Computed values

ωB97X predicts that Al$_2$NP in Pmc2$_1$ (-3% biaxial strain in the (010) plane, other dimensions held) has a computed band gap of 6.20 eV.
HISS+SOC gives Sn6SiC in P3m1 a computed band gap of 0.00 eV.
HISS predicts that V5Si in Cmmm (at 1.5 GPa) has a computed band gap of 0.00 eV.
HSE gives Cu$_2$CrScO$_4$ in P2/m (on the lattice of Cu2CrGaO4) a computed band gap of 3.35 eV.